## thermal Ir ALD on Ir(111) with CpIr(C2H4)2 as the precursor and CH<sub>3</sub>CH<sub>2</sub>OH as the co-reactant, doses: 10 Pa for 2 s then 100 Pa for 10 s, with 5 s purges
a mean-field microkinetic model on optB88-vdW//rev-vdW-DF2 (worse than guessing on published processes) results
remark: this model missed its lab check; the model has no sink for the precursor's carbon, so any that stays limits growth; no growth of Ir, with solid C favoured; that may be false, as this functional puts deposition too far uphill
net Ir atom uptake per ALD cycle at 100 °C: 0.00 atoms/nm²
net Ir atom uptake per ALD cycle at 200 °C: 0.00 atoms/nm²
net Ir atom uptake per ALD cycle at 300 °C: 0.00 atoms/nm²
net Ir atom uptake per ALD cycle at 400 °C: 0.00 atoms/nm²

## thermal atomic layer deposition of IrSi from sequential IrCl3 and SiH2I2 pulses on the silicon-terminated IrSi(011) surface (lattice parameters b < a < c), doses: 10 Pa for 2 s then 100 Pa for 10 s, with 5 s purges
a mean-field microkinetic model on r²SCAN+rVV10//rev-vdW-DF2 (worse than guessing on published processes) results
remark: this model missed its lab check; growth from the precursor alone may be false; some by-products' volatility is assumed; saturation is unsure, as dense layers rebuild the surface; self-limited growth, off the film's composition; the amount may depend on the film's assumed reach
net Ir atom uptake per ALD cycle at 200 °C: 9.5 atoms/nm²
net Si atom uptake per ALD cycle at 200 °C: 16 atoms/nm²